{"compound": "PdBi4I2", "space_group": "I4/mcm, #140", "method": "r2SCAN+rVV10", "magnetic moment per atom [Bohr magnetons per atom]": 0.00}
{"compound": "CaLaTc4Si4", "space_group": "P4/nmm", "method": "DFT (r2SCAN)", "remark": "the magnetic order is undecided", "magnetic moment per atom [Bohr magnetons per atom]": 0.06}
{"compound": "Ca2GaGe3", "space_group": "P63/mmc, #194", "method": "DFT (r2SCAN)", "magnetic moment per atom [Bohr magnetons per atom]": 0.00}
{"compound": "olivine-type calcium thiosilicate", "method": "DFT-PBEsol", "magnetic moment per atom [Bohr magnetons per atom]": 0.00}
{"compound": "NaTlBr4", "space_group": "I-42m, #121", "method": "r2SCAN+rVV10", "magnetic moment per atom [Bohr magnetons per atom]": 0.00}
{"compound": "LiCa3Cu2As3", "space_group": "Amm2, #38", "method": "DFT (r2SCAN)", "magnetic moment per atom [Bohr magnetons per atom]": 0.00}
{"compound": "HfMoRe", "space_group": "Imma, #74", "method": "DFT (r2SCAN)", "magnetic moment per atom [Bohr magnetons per atom]": 0.00}
{"compound": "Li2MgH4", "space_group": "Pbam, #55", "method": "r2SCAN+rVV10", "magnetic moment per atom [Bohr magnetons per atom]": 0.00}
{"compound": "Li4HfTe2I4", "space_group": "P2/m, #10", "method": "DFT (r2SCAN)", "magnetic moment per atom [Bohr magnetons per atom]": 0.00}
{"compound": "Sr2CoH4", "space_group": "I4/mmm", "method": "DFT (r2SCAN)", "magnetic moment per atom [Bohr magnetons per atom]": 0.00}
{"compound": "Hf3N2S", "space_group": "R3m, #160", "method": "DFT (r2SCAN)", "magnetic moment per atom [Bohr magnetons per atom]": 0.00}
{"compound": "Pd3Se8", "space_group": "R-3, #148", "method": "DFT (r2SCAN)", "magnetic moment per atom [Bohr magnetons per atom]": 0.00}
{"compound": "Cu3In3Te4I4", "space_group": "P-4, #81", "method": "r2SCAN+rVV10", "magnetic moment per atom [Bohr magnetons per atom]": 0.00}
{"compound": "LiAlAs2O7", "space_group": "C2, #5", "method": "r2SCAN+rVV10", "magnetic moment per atom [Bohr magnetons per atom]": 0.00}
{"compound": "La4Ac2B2N7", "space_group": "C2/m, #12", "method": "DFT-PBEsol", "magnetic moment per atom [Bohr magnetons per atom]": 0.00}
{"compound": "LaOs2GeSi", "space_group": "P4/nmm", "method": "r2SCAN+rVV10", "magnetic moment per atom [Bohr magnetons per atom]": 0.00}
{"compound": "SrLa3SnSe3", "space_group": "Pm-3m", "method": "r2SCAN+rVV10", "magnetic moment per atom [Bohr magnetons per atom]": 0.00}
{"compound": "CaPd2Sn", "space_group": "Fm-3m, #225", "method": "DFT-PBEsol", "magnetic moment per atom [Bohr magnetons per atom]": 0.00}
{"compound": "C15 TaV2", "method": "DFT-PBEsol", "magnetic moment per atom [Bohr magnetons per atom]": 0.00}
{"compound": "BeSiP2", "space_group": "P-4m2, #115", "method": "DFT (r2SCAN)", "magnetic moment per atom [Bohr magnetons per atom]": 0.00}
{"compound": "PdAs", "space_group": "Pm-3m, #221", "method": "DFT (r2SCAN)", "magnetic moment per atom [Bohr magnetons per atom]": 0.00}
{"compound": "NaBiPo2", "space_group": "R-3m, #166", "method": "DFT (r2SCAN)", "magnetic moment per atom [Bohr magnetons per atom]": 0.00}
{"compound": "YTiNbO6", "space_group": "P21/c", "method": "DFT (r2SCAN)", "magnetic moment per atom [Bohr magnetons per atom]": 0.00}
{"compound": "Na4ZnUO6", "space_group": "P3112, #151", "method": "DFT (r2SCAN)", "magnetic moment per atom [Bohr magnetons per atom]": 0.00}
{"compound": "Zn4Si2O7(OH)2·H2O", "space_group": "Imm2", "method": "r2SCAN+rVV10", "magnetic moment per atom [Bohr magnetons per atom]": 0.00}
{"compound": "Hf(BO3)F", "space_group": "Pmma, #51", "method": "hybrid DFT (HSE06)", "magnetic moment per atom [Bohr magnetons per atom]": 0.00}
{"compound": "Na3AgTe2", "space_group": "Ibam, #72", "method": "rev-vdW-DF2", "magnetic moment per atom [Bohr magnetons per atom]": 0.00}
{"compound": "In4TaMoS4", "space_group": "P-6m2, #187", "method": "rev-vdW-DF2", "magnetic moment per atom [Bohr magnetons per atom]": 0.00}
{"compound": "CaCu2", "space_group": "Imma, #74", "method": "DFT (r2SCAN)", "magnetic moment per atom [Bohr magnetons per atom]": 0.00}
{"compound": "Sc2Ga3N5", "space_group": "P3m1", "method": "DFT (r2SCAN)", "magnetic moment per atom [Bohr magnetons per atom]": 0.00}
{"compound": "Ca3Cu2S2F4", "space_group": "R-3m, #166", "method": "optB86b-vdW", "magnetic moment per atom [Bohr magnetons per atom]": 0.00}
{"compound": "KSr3TaO6", "space_group": "R-3c, #167", "method": "DFT (r2SCAN)", "magnetic moment per atom [Bohr magnetons per atom]": 0.00}